MoWNb2S4Se4 (space group Pmm2); r2SCAN+D3(BJ); D(E) averaged from about 0.4 eV below to about 0.4 eV above EF 0.438 states/eV per atom; highest Gamma-point phonon wavenumber of the calculated cell 401.5 cm⁻¹
Cs2PbClI4Br (space group I4mm); BLYP; D(E) averaged from about 0.4 eV below to about 0.4 eV above EF 0.444 states/eV per atom
rhombohedral HfRh3 (space group R-3m, No. 166); HISS; D(E) averaged from about 0.4 eV below to about 0.4 eV above EF 0.493 states/eV per atom
orthorhombic Ba8P3Sb (space group Amm2, No. 38); LDA (remark: doubtful); D(E) averaged from about 0.4 eV below to about 0.4 eV above EF 0.643 states/eV per atom